## trigonal lanthanum vanadium nitride LaVN<sub>2</sub> (P3<sub>1</sub>, no. 144), P replacing N, 1/18 substitution
PBEsol results
density of states within about 0.4 eV of the Fermi energy: 0.624 states/eV per atom

## monoclinic ordered PbS<sub>0.75</sub>Se<sub>0.25</sub> (P2<sub>1</sub>/m, no. 11), (010)-oriented surface, 6.3 Å slab
HSE06 results
surface formation energy: 0.4 J/m²

## rhombohedral Ti<sub>2</sub>Ta<sub>2</sub>Ru<sub>3</sub>Cu intermetallic (R3m, no. 160), (11-20)-oriented surface, 8.7 Å slab
r2SCAN results
density of states within about 0.2 eV of the Fermi energy: 0.664 states/eV per atom

## monoclinic Ni<sub>3</sub>In<sub>4</sub> intermetallic (C2/m, no. 12), (110)-oriented surface, 11.6 Å slab
r2SCAN results
density of states within about 0.2 eV of the Fermi energy: 0.579 states/eV per atom

## Rb3NaW2O8 (P-3m1), V substituting for W, 1 in 6
r2SCAN results
lattice parameter a: 6.133 angstrom
c-axis length: 7.899 angstrom
avg. dopant–NN distance (4 neighbors): 1.711 angstrom
change in average atomic volume: -0.538 %

## orthorhombic TiNiSi (Pnma), neutral Ni-on-Si antisite, 24-atom cell, from the pure elements
PBEsol results
defect formation enthalpy ΔH<sub>f</sub>: 2.3 eV

## Hf2Rh2Au (P4/mbm), (100) surface, 11.0 Å film
HLE17 results
remark: doubtful
density of states within about 0.2 eV of the Fermi energy: 0.590 states/eV per atom

## tetragonal YNi<sub>2</sub>Al<sub>2</sub> intermetallic (I4/mmm, no. 139), neutral native Al interstitial, cell size N<sub>atoms</sub> = 30
r2SCAN results
density of states within about 0.4 eV of the Fermi energy: 0.618 states/eV per atom

## Mg2TiAu3 (P4/mmm), (101) surface, 9.1 Å film
LDA results
remark: doubtful: it includes the strain energy of another functional's geometry
surface formation energy: 1.8 J/m²

## monoclinic Ru<sub>3</sub>Pt<sub>2</sub>Ni intermetallic (Cm, no. 8), (010)-oriented surface, 8.1 Å slab
r2SCAN results
remark: doubtful
vacuum work function: 4.7 eV

## tetragonal Pt<sub>2</sub>Co<sub>2</sub>SiGe (P4mm, no. 99)
AM05 results
density of states within about 0.4 eV of the Fermi energy: 0.978 states/eV per atom
spin polarisation near the Fermi level: -27.14 %
largest local magnetic moment (spin contribution): 0.352 μB

## La2SbSe (R-3m), (11-20) surface, 11.1 Å film
LDA results
density of states within about 0.2 eV of the Fermi energy: 0.558 states/eV per atom

## orthorhombic cesium rubidium gold oxide Cs<sub>3</sub>RbAu<sub>4</sub>O<sub>4</sub> (Imm2, no. 44)
HSE06 results
avg. distance from Cs to its 4 NNs: 3.070 angstrom

## tetragonal Ti<sub>4</sub>MoAl<sub>3</sub> intermetallic (P4/mmm, no. 123), neutral Ti-site vacancy, 32-atom host supercell, chemical potentials taken from the elemental phases
r2SCAN results
defect formation enthalpy ΔH<sub>f</sub>: 1.9 eV

## zirconium vanadium telluride ZrV<sub>2</sub>Te<sub>6</sub>, P replacing Te (next to 2 V and 1 Zr) in a sheet, 1/18 substitution
HSE06 results
remark: doubtful
spin polarisation near the Fermi level: 15.97 %
total spin moment m<sub>s</sub> of the cell: 7.134 μB

## monoclinic PbCO<sub>2</sub>Cl (C2/m, no. 12), (110)-oriented surface, 4.1 Å slab
r2SCAN results
EA: 3.4 eV